Computed values

| compound | space group | case | functional | remark | result | lab value |
|---|---|---|---|---|---|---|
| NS2 | P4_2nm, no. 102 | at 4 GPa | HSE06+D3(BJ) | - | calculated bandgap 1.70 eV | - |
| Fe7Pt2Co5 | P4/mmm, no. 123 | at 12 GPa | PBEsol+DMFT | - | calculated bandgap 0.00 eV | - |
| La3CdO4 | Pm-3m, no. 221 | - | DFT (r2SCAN) | - | compression modulus 120 GPa | - |
| ZrTiN2 | Cm, no. 8 | - | hybrid DFT (HSE06) | - | electronic density of states near the Fermi level (within about 0.4 eV) 0.323 states/eV per atom | - |
| LaZrPd2Ge2 | P-3m1, no. 164 | - | MACE-MPA-0 (machine-learned potential) | - | E_f -0.89 eV per atom | - |
| Ga3AlAsSb3 | R3m | - | DFT (r2SCAN) | - | density 5.102 g/cc; ⟨dNN⟩ 2.583 angstrom; a 4.273 angstrom; c 41.76 angstrom; mean bond length between the As site and its 4 nearest neighbours 2.546 angstrom | - |
| Ti2Mo5Co | Pmmm, no. 47 | +2% uniaxial strain along [100] | DFT (PBEsol) | - | electronic density of states near the Fermi level (within about 0.2 eV) 0.789 states/eV per atom; spin polarization ratio near the Fermi energy 9.48 %; maximum local spin moment 0.864 μ_B; total energy per atom referenced to zero strain 4.963 meV atom⁻¹; σ (uniaxial, tension positive) 5.263 GPa | - |
| Cr2Ta2C3 | C2/m | - | MACE-MPA-0 (machine-learned potential) | - | V/N 10.6 Å³ per atom | - |
| α-CTa2 | - | at 5 GPa | r2SCAN+rVV10 | - | calculated bandgap 0.00 eV | CTa2 (P-3m1) at ambient pressure: band gap = 0 eV (a metal, no gap) |
| β-oxygen (O) | - | -2% biaxial strain in the (0001) plane | r2SCAN+D3(BJ) | - | maximum local spin moment 0.660 μ_B; total energy per atom referenced to zero strain 0.446 meV atom⁻¹; mean in-plane normal stress in the tension-positive convention -0.211 GPa | - |
| Zr3SiP | Cmcm, no. 63 | - | DFT (PBEsol) | - | calculated bandgap 0.00 eV | - |
| Pt3Tl2SeS | R3m, no. 160 | - | DFT (PBEsol) | - | V/N 20.3 Å³ per atom | - |
| Mo2Cr3C2 | C2/m, no. 12 | +2.4% uniaxial strain along [100] | MS-PBEl | doubtful: the average over energy may be far from the value at the Fermi level itself, and can even change the other way | electronic density of states near the Fermi level (within about 0.2 eV) 0.624 states/eV per atom | - |
| ScNbF8 | Amm2 | - | PET-MAD-S 1.6+D3(BJ) (machine-learned potential) | without LO-TO splitting | highest phonon wavenumber at q = 0 (without LO–TO splitting) 721 cm^-1 | - |
| EuCu | P6_3/mmc, no. 194 | - | PBEsol+SOC | - | magnetic moment per atom 3.61 μ_B/atom | - |
| Sr2Au6Ge | Fm-3m, no. 225 | - | TPSS | doubtful: it includes the strain energy of another functional's geometry | E_f -0.43 eV per atom | - |
| TiB12 | Fm-3m, no. 225 | - | DFT (PBEsol) | - | V/N 7.5 Å³ per atom | - |
| SiH8 | I-4m2, no. 119 | at 2 GPa | r2SCAN+D3(BJ) | doubtful | electron effective mass m* 0.67 m0 | - |
| NbW8 | I4/mmm, no. 139 | +3% biaxial strain in the (001) plane | DFT (r2SCAN) | - | a 9.844 angstrom; c 3.119 angstrom; density 17.18 g/cc; ⟨dNN⟩ 2.772 angstrom; smallest first-neighbour distance of tungsten 2.745 angstrom; distance from tungsten to the furthest atom in its first coordination sphere 2.821 angstrom | - |
| Mg2TaN3 | C2/c, no. 15 | - | MACE-MPA-0 (machine-learned potential) | without LO-TO splitting | highest phonon wavenumber at q = 0 (without LO–TO splitting) 702 cm^-1 | - |
| Heusler FeCo2Ga | - | - | BEEF-vdW | - | C12 151.5 GPa; C44 130.2 GPa; maximum local spin moment 2.778 μ_B; isotropic Poisson ratio (VRH) 0.296; longitudinal acoustic velocity (polycrystalline average) 5.895 km s⁻¹; aggregate shear-wave velocity VS 3.175 km s⁻¹ | - |
| Co2PdPtNi5 | P-1, no. 2 | P-1 order with 100% unlike pairs | EAM (force field) | - | V/N 11.7 Å³ per atom | - |
| Ag2CuSiTe4 | I-42m | - | DFT (r2SCAN) | - | density 5.921 g/cc; ⟨dNN⟩ 2.606 angstrom; a 5.940 angstrom; c 13.00 angstrom; mean bond length between the Cu site and its 4 nearest neighbours 2.575 angstrom | - |
| Zr3Bi2Sb | Cmcm, no. 63 | -4.5% uniaxial strain along [010] | hybrid DFT (HSE06) | - | V/N 23.8 Å³ per atom | - |
| Tl2NaSmCl6 | Fm-3m, no. 225 | - | DFT (r2SCAN) | - | E_f -1.79 eV per atom | - |
| SrSb4 | P2_1/c, no. 14 | - | DFT (r2SCAN) | doubtful | hole conductivity effective mass (directional harmonic mean) 0.629 m0 | - |
| Pb5BeS3Se3 | P3m1, no. 156 | - | DFT (PBEsol) | - | V/N 30.5 Å³ per atom | - |
| CsHgTlCl6 | P312, no. 149 | +1% uniaxial strain along [11-20] | DFT (PBEsol) | - | electron effective mass m* 0.86 m0 | - |
| SnSi4C5 | P3m1, no. 156 | - | DFT (r2SCAN) | - | V/N 11.4 Å³ per atom | - |
| BaSn2Te3 | P-3m1, no. 164 | - | hybrid DFT (HSE06) | - | E_f -0.81 eV per atom | - |
| Mg3Zr2TaZn3Sn3 | P-1 | P-1 order with 44% unlike pairs | PET-OMAD-S (machine-learned potential) | - | E_f -0.22 eV per atom | - |
| MnPt2Al | Cmmm, no. 65 | +2% biaxial strain in the (010) plane | rVV10 | not the ground state | magnetic moment per atom 1.07 μ_B/atom | - |